First-principles data

C14H10CdN12S2 [P2_1/c]
functional: r2SCAN+rVV10
mean Bader charge (Cd): 1.28 e
mean Bader charge (C): 0.58 e
mean Bader charge (N): -0.94 e
mean Bader charge (H): 0.14 e
mean Bader charge (S): 0.16 e